Simulation summary

Cd2HgS2Te [P3m1] was studied in DFT-PBEsol, where its cell length a equals 4.286 Å and its lattice parameter c equals 10.55 Å.